With HSEsol, we obtain for Bi4O3(BO3)2 (space group P21/c) a cell parameter a of 11.041 Å, a b-axis length of 6.563 Å, a unit-cell edge length c of 10.982 Å and a β of 91.00 degrees. With HSE, we obtain for ordoñezite (zinc antimonate) a cell parameter a of 4.686 Å and a unit-cell edge length c of 9.272 Å. Experimentally, it has a = 4.67, c = 9.24 Å (ordoñezite).